## Cs2PbSnBrCl5 (I4mm)
GGA-PBEsol results
remark: doubtful: the cell and its end members may not have kept one structure
mixing energy relative to Cs2PbSnBr6 and Cs2PbSnCl6 in the Fm-3m structure: 0.250 meV atom⁻¹

## Cs2PbSnBr4Cl2 (#139)
PET-MAD-S 1.6 (machine-learned potential) results
remark: doubtful: the cell and its end members may not have kept one structure
mixing energy relative to Cs2PbSnBr6 and Cs2PbSnCl6 in the Fm-3m structure: 1.660 meV atom⁻¹

## Cs2PbSnBr2Cl4 (#139)
GGA-PBEsol results
remark: doubtful: the cell and its end members may not have kept one structure
mixing energy relative to Cs2PbSnBr6 and Cs2PbSnCl6 in the Fm-3m structure: 1.817 meV atom⁻¹